First-principles data

ordered Cd0.25Hg0.75Se in I-42m, I_Se center, 1 in every 16 substituted by r2SCAN → substitution energy 0.2 eV
RuGa2Al6 in P31m, V_Ga⁰ center, pure-element reservoirs, 27-atom supercell by TPSS (remark: doubtful: it includes the strain energy of another functional's geometry) → formation enthalpy 1.4 eV